Simulation summary

compound & space group & method & calculated Eg [eV] \\
\hline
Ge1 In2 Se1 & I-42d & r2SCANh & 0.6 \\
anhydrite (CaSO4) & Cmcm & HSE06 & 8.1 \\
Ti4N & Pm-3m & r²SCAN & 0.0 \\
Cr2Rh4C & P-3m1 & r²SCAN & 0.0 \\
Ca2 Ir1 La1 & Pnma & r²SCAN & 0.0 \\
F7 Sb2 & P2_1/m & DD-RSH-CAM with spin-orbit coupling & 7.7 \\
TaMo2O6 & P42/mnm & HSE06 & 0.9 \\
Pt11AlGe24 & P2/m & r²SCAN & 0.0 \\
Bi1 La3 O6 & R-3 & an optimally tuned hybrid with spin-orbit coupling & 4.0 \\
Sr3Zr2O7 & Fmm2 & HSE06 & 4.8 \\
Al1 B1 Cu2 Se4 & I-4 & r²SCAN & 1.8 \\
Ge1 Se4 Zn2 & I-42m & G0W0 with spin-orbit coupling & 2.8 \\